Simulation summary

Pd4LiAg2 (Immm, no. 71)
functional: r²SCAN
density ρ: 10.05 g/cm^3
average nearest-neighbor distance ⟨d_NN⟩: 2.721 angstrom
unit-cell edge length a: 2.778 angstrom
lattice constant b: 3.965 angstrom
c-axis length: 19.45 angstrom
average distance from the Li site to its 12 nearest neighbors: 2.758 angstrom

Sc2V2AsP3O16 (Cm, no. 8), spin polarisation off
functional: r²SCAN
V/N: 11.3 A^3/atom

SrCo2GeP (Cm, no. 8)
functional: LDA
average DOS within approximately ±0.4 eV of the Fermi level: 0.762 states/eV per atom
maximum local spin moment: 0.003 Bohr magnetons

Ru2MoNiAl4 (P4mm, no. 99)
functional: AM05
remark: doubtful: it includes the strain energy of another functional's geometry
heat of formation: -0.49 eV per atom

TaSnSSe3 (P3m1)
functional: rev-vdW-DF2
heat of formation: -0.59 eV per atom

NaAlTe2 (I-42d)
functional: optPBE-vdW
m_h* (harmonic average over directions): 0.484 mₑ
Voigt–Reuss–Hill shear modulus: 7.48 GPa
Hill-averaged Young's modulus: 20.22 GPa
c11: 45.38 GPa
c12: 20.03 GPa

V3Ru2 (C2/c, no. 15), fixed V3Co2 cell
functional: PBEsol
average DOS within approximately ±0.4 eV of the Fermi level: 0.964 states/eV per atom

Mn2Pd3Al (P4mm, no. 99), alternating spin-up and spin-down (001) planes
functional: PBEsol
unit-cell edge length a: 3.222 angstrom
c-axis length: 8.310 angstrom
density ρ: 8.779 g/cm^3
average nearest-neighbor distance ⟨d_NN⟩: 2.591 angstrom